Task: estimate the GGA-PBEsol result for a (110) film of RbScO2 (about 10 Å thick (on the ordered crystal's own axes), with K for the outermost Rb).
Answer: average distance from each atom to its closest neighbor 2.117 Å, z_max − z_min of the atomic positions 8.889 Å and first-neighbor distance from a substitutional site to the film's host atoms 2.590 Å

Q: What does r²SCAN give for the Ti5FeN6 (010) surface [No. 12] (13.4 Å thick film) (remark: not the ground state)?
A: The average distance from each atom to its closest neighbor is 2.050 Å, the film thickness t from the outermost nuclear positions is 12.00 Å and the shortest interatomic distance is 1.981 Å.

Q: What does r²SCAN give for the Hf5Mn4Ru (110) surface [No. 123] (4.4 Å thick film)?
A: The average distance from each atom to its closest neighbor is 2.632 Å, the film thickness t from the outermost nuclear positions is 2.643 Å and the shortest interatomic distance is 2.608 Å.

Q: What does r²SCAN give for the Cu3Au-type Pt3Sn (111) surface (6.9 Å thick film)?
A: The average distance from each atom to its closest neighbor is 2.799 Å, the film thickness t from the outermost nuclear positions is 4.944 Å and the shortest interatomic distance is 2.784 Å.